BLYP gives LiCuS in Cmcm (remark: doubtful: it includes the strain energy of another functional's geometry) an E_form of -0.78 eV per atom.

GGA-PBEsol predicts that Ca2PI in P3m1, trigonal has an E_form of -1.44 eV per atom.

BEEF-vdW predicts that Sn2Hg2SSeTe2 in R3m, rhombohedral (remark: doubtful: it includes the strain energy of another functional's geometry) has an E_form of -0.11 eV per atom.

GGA-PBEsol gives La3POS2 in C2/m an E_form of -2.21 eV per atom.

MACE-MPA-0 (machine-learned potential) predicts that RbKSe5 in Cm has an E_form of -0.59 eV per atom.

rVV10 gives ScRhPb in Pnma, orthorhombic (remark: doubtful: it includes the strain energy of another functional's geometry) an E_form of -0.44 eV per atom.

HSE06+D3(BJ) predicts that Sc4SSeTe4 in Cm, monoclinic (remark: doubtful: it includes the strain energy of another functional's geometry) has an E_form of -1.61 eV per atom.

r²SCAN gives Y2SiMoO8 in I-4, tetragonal an E_form of -3.23 eV per atom.

r2SCAN+D4 gives C8H9ClN2O3 in P-1, triclinic an E_form of -0.40 eV per atom.

MACE-MPA-0 (machine-learned potential) gives Y2ReRu2 in Immm, orthorhombic an E_form of -0.23 eV per atom.

HSE gives Ag3BiTe4 in C2/m, monoclinic (remark: doubtful: it includes the strain energy of another functional's geometry) an E_form of -0.09 eV per atom.

MACE-MPA-0 (machine-learned potential) gives HgSnBi2 in Pmmn, orthorhombic an E_form of 0.05 eV per atom.

GAM gives UCoGa in P-62m, hexagonal (remark: doubtful) an E_form of -0.49 eV per atom.

WC gives MoWSi2C4 in P3m1, trigonal (remark: doubtful: it includes the strain energy of another functional's geometry) an E_form of 0.19 eV per atom.

GGA-PBEsol gives LiSc2RuO6 in C2/m, monoclinic an E_form of -2.40 eV per atom.

PET-OMAD-S (machine-learned potential) predicts that Mg6SSe2Te3 in Pm, monoclinic has an E_form of -1.03 eV per atom.